Simulation summary

The (10-12) surface of MgBe2N2 (P-3m1) (ending in N over Be) was studied in r2SCAN meta-GGA, where its out-of-plane displacement of outer nitrogen atoms (positive away from the slab centre) equals -0.10 Å. Within r2SCAN meta-GGA, a (100) slab of breyite (calcium metasilicate) (O (out of CaO) termination above O, Ca (out of CaO) and SiO) is found to have an out-of-plane displacement of outer oxygen atoms (positive away from the slab centre) of -0.14 Å. a (10-14)-oriented Ti2AlN surface (R-3m) (Ti termination above AlN) was studied in r2SCAN meta-GGA, where its out-of-plane displacement of outer titanium atoms (positive away from the slab centre) equals -0.08 Å. The (100) surface of defect chalcopyrite ZnGa2Se4 (I-4) (ending in half a plane of Se over ZnGa2) was studied in r2SCAN meta-GGA, where its out-of-plane displacement of outer selenium atoms (positive away from the slab centre) equals 0.10 Å.